Simulation summary

We ran r²SCAN on an O vacancy complexed with NH near the m-HfO2(001)/a-SiO2 heterointerface (2.0 Å into the a-SiO2 from interface 1) (remark: one site in one model; a nearby site is lower; a lower state of another sort isn't counted; not checked against measurements) and found that its binding energy (positive if bound) relative to a free NH radical (charge 0 before and after) is 6.59 eV and its binding energy (positive if bound) relative to a free NH radical (Fermi level at the CBM of monoclinic HfO2) is 6.59 eV.
We ran HSE on an O vacancy with extra NH, near the a-HfO2/a-In2O3 interface (2.0 Å into the a-HfO2 from interface 1) (remark: one site in one model; a lower state of another sort isn't counted; a lower structure may be missing; the passivant doesn't stay bonded at the defect; includes a wider rearrangement of the stack; not checked against measurements) and found that its binding energy (positive if bound) relative to a free NH radical (charge +2 before and after) is 2.41 eV.
When an O vacancy with added NH near the interface of SiO2 on the polar faces of 4H-SiC (model 3) (0.8 Å into the amorphous SiO2 from interface 1, the Si face (0001) of 4H-SiC against SiO2) is calculated with r²SCAN (remark: one site in one model; the carrier is trapped on other atoms nearby; the passivant doesn't stay bonded at the defect; its rebonding leaves an atom further out short of a bond; not checked against measurements), the binding energy (positive if bound) relative to a free NH radical (charge -1 before and after) is 5.12 eV.
When an O vacancy with extra NH, near the a-La2O3/a-SiO2 interface (1.8 Å into the a-La2O3 from interface 1) is calculated with r²SCAN (remark: one site in one model; the defect moves or rebonds away from this site; a lower structure may be missing; the passivant doesn't stay bonded at the defect; includes a wider rearrangement of the stack; an unsure charge correction; not checked against measurements), the binding energy (positive if bound) relative to a free NH radical (charge +2 before and after) is 2.32 eV and the binding energy (positive if bound) relative to a free NH radical (Fermi level at the VBM of amorphous La2O3) is 7.69 eV.
When an O vacancy complexed with NH near the o-Hf0.5Zr0.5O2(100)/a-SiO2 heterointerface (at a depth of 0.3 Å in orthorhombic Hf0.5Zr0.5O2, measured from interface 1) is calculated with r²SCAN (remark: one site in one model; a nearby site is lower; a lower state of another sort isn't counted; includes a wider rearrangement of the stack; its depth differs with its charge; not checked against measurements), the binding energy (positive if bound) relative to a free NH radical (charge +2 before and after) is 1.79 eV.
When a V_S+NH defect near the interface of a-HfO2 on single-layer WS2 (1L-WS2 side of interface 1, defect-interface separation 1.5 Å) is calculated with HSE06+D3(BJ) (remark: one site in one model; the passivant doesn't stay bonded at the defect; includes a wider rearrangement of the stack; not checked against measurements), the binding energy (positive if bound) relative to a free NH radical (charge 0 before and after) is 7.05 eV, the binding energy (positive if bound) relative to a free NH radical (Fermi level at the VBM of monolayer WS2) is 7.38 eV, the binding energy (positive if bound) relative to a free NH radical (Fermi level at mid-gap of monolayer WS2) is 7.05 eV and the binding energy (positive if bound) relative to a free NH radical (Fermi level at the CBM of monolayer WS2) is 6.51 eV.
We ran HISS on an O vacancy with added NH near the interface of SiO2 on Si(001) (model 2) (1.4 Å into the a-SiO2 from interface 1) (remark: one site in one model; not checked against measurements) and found that its binding energy (positive if bound) relative to a free NH radical (charge 0 before and after) is 5.78 eV, its binding energy (positive if bound) relative to a free NH radical (Fermi level at the VBM of Si) is 5.78 eV, its binding energy (positive if bound) relative to a free NH radical (Fermi level at mid-gap of Si) is 5.78 eV and its binding energy (positive if bound) relative to a free NH radical (Fermi level at the CBM of Si) is 5.78 eV.